Calculated properties

When the sulfur–sulfur complex (S_{O}–S_{O}) in m-HfO2 (charge +1, spin 1/2, on the O site with 3 Hf at a mean 2.08 Å and the O site with 3 Hf at a mean 2.08 Å, about C1 symmetry, nucleus: O with 3 Hf at 2.08 to 2.12 Å, 2.6 Å from the atom with the most spin) is calculated with PBEsol on HSE06 geometries (remark: this charge is never the stable one), the isotropic ¹⁷O HFCC is -12.8 MHz, the axial component of the ¹⁷O hyperfine tensor, (A∥ − A_iso)/2 is -6.96 MHz, the quadrupolar coupling constant χ of oxygen-17 is -0.93 MHz and the N↑ − N↓ in the atom's Voronoi cell is 0.046 electrons. We ran r2SCAN on TaSi2 (P6222) (C40 phase, pure shear stress on the (0001) plane in the [-12-10] direction) and found that its true stress in shear at 1.4% strain is 2.11 GPa, its true stress in shear at 3.5% strain is 5.24 GPa, its true stress in shear at 7% strain is 10.3 GPa, its true stress in shear at 10.5% strain is 14.9 GPa, its true stress in shear at 14% strain is 18.8 GPa and its true stress in shear at 17.5% strain is 21.4 GPa. When an H atom (neighbours In at 1.73 Å (which has 5 O), Zn at 1.73 Å (3 O); nearest O at 2.23 and 2.53 Å) at an O vacancy with one H 3.4 Å away (charge -1; as H on metal; the missing O was bonded to 3 In and 1 Zn; the metals nearest to the vacant site are In at 1.7 Å, Zn at 2.0 Å, Zn at 2.2 Å, Zn at 2.7 Å and Zn at 3.0 Å) in non-crystalline In-Zn oxide of metal composition In:Zn = 1:3 is calculated with LAK on r²SCAN geometries (remark: such values missed their lab check, which had only other elements; a learned potential made the glass; it may ionize in a larger cell; metals trap two of the electrons, and in HSE06 such forms are almost never as stable as charge +1), the ²H quadrupole coupling constant C_Q is 0.085 MHz and the η (EFG) is 0.18. We ran HSE06 on an O vacancy near the interface of SiO2 on relaxed Si0.25Ge0.75(001) (4.0 Å into the amorphous SiO2 from interface 1, at a site bonded to 2 Si) (remark: one site in one model) and found that its net spin polarization N↑ − N↓ in charge state 0 is 0.00 μB and its R_min(Si-Si) across the vacancy (charge 0) is 2.44 Å. We ran r²SCAN ΔSCF on r²SCAN+rVV10 geometries on a surface Ga atom (bonded to 3 N, and to F of the adsorbate; 0.1 Å below the adsorbate-free surface's top heavy atom; one of 2 alike) beside the adsorbed product of the step WF6 → WF5* + F* on clean (10-10)-oriented GaN surface (adsorbed at an areal density of 1.01/nm²) (remark: its lab check passed, but had no case like this; the product may have lower forms) and found that its EB(Ga 2p3/2) − EB(substrate Ga 2p3/2) is 0.51 eV, its Ga 2p3/2 XPS shift due to initial-state effects, measured from the substrate's own peak is 0.25 eV and its core-hole screening contribution to the Ga 2p3/2 BE shift relative to the substrate signal is 0.26 eV. When an ordered monolayer of the silanetriol C8H20O3Si (O-H* + R-Si(OH)3 → O-Si(OH)2R* + H2O, R = octyl) on hydroxylated wurtzite ZnO(0001), with 5.6 bridging OH per nm² (areal density 3.7 nm⁻², 2-molecule supercell) is calculated with optB88-vdW on rev-vdW-DF2 geometries (remark: this kind of calculation missed its lab check; the polar slab has an unscreened field; such changes were mostly too negative; the silanes aren't cross-linked; protons moved, so the layer isn't quite the equation's product; includes a rearrangement of the surface), the WF shift vs. uncoated substrate (flat-band vacuum-level step) is 2.16 eV. When a neutral Y atom on Al's site in hydrogen-covered AlN(000-1) (H on 75% of the outermost-layer atoms, 1.00 nm² cell) is calculated with r²SCAN+rVV10 (remark: includes a rearrangement of the surface; its k-points omit Γ, so the gap may be too wide), the calculated gap of the thin slab with its surface states (with Y in the fourth atomic layer) is 3.27 eV and the calculated surface-state-inclusive slab gap, Y in the 6th atomic layer is 3.33 eV. We ran r2SCAN on diffusion of the pair of substitutional Ni and a vacancy on Si sites in bulk C54 TiSi2 (remark: not checked against measurements) and found that its energy barrier for migration is 0.85 eV. When the band of the torsion of OH bonded to Si (one mode per cell) at the reacting site after the step B-O-H* + HfCl4 → B-O-HfCl3* + HCl (earlier: BCl3 binds at O-H and loses Cl as HCl, then H2O replaces the grafted group's Cl with OH, releasing HCl (twice)) on α-cristobalite SiO2(101) surface with 4.9 single silanol groups per nm² (in-plane cell area of 1.6 nm²) is calculated with r²SCAN+rVV10 (remark: not checked against measurements; the product may have lower forms), the infrared intensity per cell for polarization perpendicular to the surface is 39 km/mol. We ran PBEsol on a 5-atom Nb cluster on bare Ge(100), with buckled dimers (p(2×2)) (unreacted with the surface) (remark: the same calculation in r2SCAN+rVV10 missed its lab check; may include a change of the surface itself; an atom lies within the surface; rests on an intact structure that is metastable against reacting with the surface; the flat form isn't level) and found that its energy of the heaped or upright form relative to the flat-lying form is -1.72 eV. When a lone Se atom on free-standing monolayer h-BN with one B vacancy whose 3 bordering atoms are exchanged for O (transition-state structure for through-plane transport) is calculated with r²SCAN+rVV10 (remark: bonds of the sheet break open), the host-sheet strain energy E_strain is 6.58 eV and the total spin moment Ms is 0.00 μB. We ran r²SCAN+rVV10 on polar orthorhombic (Pca21) Hf0.5Zr0.5O2 with La on 6.25% of the cation sites and Ta on 6.25% of the cation sites ((001) film at 0% biaxial strain, one quasi-random Hf14Zr14La2Ta2O64 cell, uniform polarization reversal with the polar and spacer layers swapping roles) (remark: this method missed its lab check; real films switch at far lower fields) and found that its intrinsic coercive field for forward switching, from the steepest slope of the energy path is 10.3 MV/cm and its intrinsic Ec from the steepest slope of the path (backward) is 10.1 MV/cm. When plasma-free ALD of Pt onto Pt(111) from (η5-C5H5)Pt(CH3)3 and O2, dosed in that order (doses: 10 Pa for 2 s then 100 Pa for 10 s, with 5 s purges) is calculated with a mean-field microkinetic model on r²SCAN+rVV10//rev-vdW-DF2 (worse than guessing on published processes) (remark: this model missed its lab check; the precursor already loosens a ligand as it lands; the model has no sink for the precursor's carbon, so any that stays limits growth), the lower limit of the ALD temperature window (scanned from 50 to 400 °C) is 350 °C. When the gas-phase abstraction Ni(Me-amd)2 + CH3 → Ni(CH3NC(CH3)NCH2)(Me-amd) + CH4 (Me-amd: N,N'-dimethylacetamidinate) is calculated with ωB97X-D3(BJ), the new C–H bond length in the second product is 1.10 Å, the Mayer bond order (MBO) of the newly formed C–H bond in the second product is 1.00 and the Hirshfeld charge of the carbon atom in the second product is -0.17 e. We ran rev-vdW-DF2 on SiH3SiH2SiH2 adsorbed on a Ni/Si-terminated NiSi(111) slab already carrying 0.6 iPr-dad per nm² (1.54 nm² cell, iPr-dad: 1,4-diisopropyl-1,4-diazabutadiene) (remark: this method missed its lab check on clean surfaces) and found that its ΔE_form (ref. SiH4(g) and H2(g)) is -1.15 eV. When an O atom (bonded to 3 In and 1 Zn; 3.06 Å from the defect) at an O vacancy (charge 0; the missing O was bonded to 2 In and 2 Ga; nearest metals Ga at 1.6 Å, In at 1.8 Å, In at 2.5 Å, Ga at 2.8 Å and Zn at 2.9 Å) in a-InGaZnO (In:Ga:Zn = 2:3:1) is calculated with LAK on r²SCAN geometries (remark: such values missed their lab check; a learned potential made the glass), the ¹⁷O QCC (C_Q) is 2.70 MHz. We ran B3LYP-D4/C-PCM on TS3, NH3-assisted Ge-Si hydrolysis of GeH(SiH3)(OH)-SiH3 (SiGe cluster), aq. (3 further explicit waters, etchant at 1 mol/L, associative path; at this point: H transfer) and found that its germanium–silicon separation along the bond to the leaving group is 4.142 Å and its imag. freq. (abs. value) is 1147 cm⁻¹. We ran r²SCAN+rVV10 on the polar Pca2₁ phase of HfO2 with 3.12 cat.% Ca and 3.12 cat.% Mo (stress-free, one Hf30CaMoO64 SQS, monodomain, 1 = long axis, 3 = polarization direction with fluorite as the nonpolar reference) (remark: not checked against measurements) and found that its C11 is 371 GPa, its C22 is 398 GPa, its C33 is 387 GPa, its C23 is 128 GPa, its C13 is 107 GPa and its C12 is 141 GPa. When gaseous GeMe2I (name: iododimethylgermanium) is calculated with binary-encounter-Bethe (BEB) theory on G0W0 levels//ωB97X-D3(BJ) (remark: this method missed its lab check), the maximum total EI cross section is 16.1 Å². We ran r2SCAN on an O atom (bonded to 3 In and 1 Zn; 2.36 Å from the defect) at an O vacancy with two H 4.3 Å away (charge 0; as two H on metals; the missing O was bonded to 4 In; the metals nearest to the vacant site are In at 2.2 Å, In at 2.7 Å, In at 2.7 Å, In at 2.9 Å and Zn at 3.0 Å) in amorphous In-Zn oxide (In:Zn = 1:2) (remark: such values missed their lab check; a learned potential made the glass; includes a lasting rearrangement of the glass) and found that its ¹⁷O QCC (C_Q) is 2.42 MHz and its η (EFG) is 0.43. We ran optB88-vdW//rev-vdW-DF2 on the elementary step N2H4* + Cl* ⟶ NH2NH* + HCl* on Cl-precovered Mo(321) at 7.2 Cl per nm² (in-plane cell area 1.11 nm²) (remark: the same calculation in rev-vdW-DF2 missed its lab check on clean surfaces' barriers; the barrier may be too high, as the path starts above the reactants' lowest state; it binds differently on the clean surface; the clean surface's value is doubtful) and found that its ΔΔE_TS (covered − clean, each vs. gas phase) is 0.59 eV. We ran r²SCAN on r²SCAN+rVV10 geometries on a free-standing (111)-cut slab of CaF₂-type CeO2 (Fm-3m) containing 6 cation planes (p(1×2), clean surfaces, 1 Hf on Ce sites per 102 Å², dopants one cation layer below the surface) (remark: the same calculation in r2SCAN+rVV10 missed its lab check) and found that its segregation energy from the film's middle (negative if favorable) is -0.040 eV per Hf. When perovskite BaZrO3 with 2 Nb for Zr and 1 Ba vacancy in 8 formula units (lowest arrangement found, stress-free, space group R-3m, pseudocubic axes a ≤ b ≤ c, single domain at 0 K and fixed strain) is calculated with PBEsol (remark: the same calculation in r2SCAN+rVV10 missed its lab check), the lowest principal static dielectric constant is 89.1, the intermediate principal static dielectric constant is 89.1 and the largest principal static dielectric constant is 126. When germanium substituting for aluminum in ordered Ga0.25Al0.75P (P-43m) (alloy with an ordered atomic arrangement) is calculated with r2SCAN, the Q_Bader(Ge), q = +1 is 0.79 e.